crystal & space group & system & theory & remark & result \\
\hline
Ta6C2N & P312 & - & PBE & - & density of states within about 0.4 eV of the Fermi level 0.339 states/eV per atom; shear modulus (Hill average) 142.4 GPa; Young's modulus (Hill average) 364.2 GPa; highest zone-centre vibration of the computed cell 676.1 cm⁻¹; energy of mixing from Ta2N and Ta2C in the P-31m structure -14.28 meV/atom \\
Si₆C₅Ge & Cm & C-site As (site 3 of 5), sublattice concentration 1/15 & GFN1-xTB (tight binding) & - & density of states within about 0.4 eV of the Fermi level 0.143 states/eV per atom \\
Au₃Cu₃Sn₂ & Amm2 & - & PBEsol & - & density of states within about 0.4 eV of the Fermi level 0.282 states/eV per atom \\
GeSi₇ & R3 & neutral Ge vacancy, 32-site supercell & PBE & - & density of states within about 0.4 eV of the Fermi level 0.182 states/eV per atom \\
PtCuAl₂ & P4mm & Pt-site Au, sublattice concentration 1/8 & PBEsol & - & density of states within about 0.4 eV of the Fermi level 0.329 states/eV per atom \\
Sn₂GeSi & P3m1 & neutral Sn on the Ge site (next to 1 Si and 3 Sn), 32-site supercell & PBEsol & - & density of states within about 0.4 eV of the Fermi level 0.160 states/eV per atom \\
La₂Ni₂In & P4/mbm & neutral In vacancy, 30-site supercell & r2SCAN & - & density of states within about 0.4 eV of the Fermi level 0.698 states/eV per atom \\
eta2-AlCu & - & - & r2SCAN+D3(BJ) & - & density of states within about 0.4 eV of the Fermi level 0.201 states/eV per atom \\
Co2Ni2Al3In & I4mm & - & RPBE & - & density of states within about 0.4 eV of the Fermi level 0.541 states/eV per atom \\
Si₄GeC₃ & P-43m & neutral C vacancy, 32-site supercell & PBE & - & density of states within about 0.4 eV of the Fermi level 0.047 states/eV per atom \\
HfWO₅ & Pm & O-site N (site 4 of 5), 10% N-doped & optB88-vdW & doubtful & density of states within about 0.4 eV of the Fermi level 0.203 states/eV per atom \\
InGa₂AsSb₂ & P3m1 & Ga-site Sn (next to 3 As and 1 Sb), sublattice concentration 1/8 & PBEsol & - & density of states within about 0.4 eV of the Fermi level 0.146 states/eV per atom \\
HfTiSSe₃ & P3m1 & Se-site As (site 3 of 3), sublattice concentration 1/12 & optB88-vdW & - & density of states within about 0.4 eV of the Fermi level 0.236 states/eV per atom \\
Zr₂TiPdSi₄ & Pm & Si-site Ga (site 2 of 4), 25% Ga-doped & r2SCAN & - & density of states within about 0.4 eV of the Fermi level 0.522 states/eV per atom \\
PbGe & F-43m & Ge-site As, sublattice concentration 1/16 & PBE & - & density of states within about 0.4 eV of the Fermi level 0.211 states/eV per atom \\
Ti₂NbCN₂ & Imm2 & N-site P (site 2 of 2), 10% P-doped & PBEsol & - & density of states within about 0.4 eV of the Fermi level 0.398 states/eV per atom \\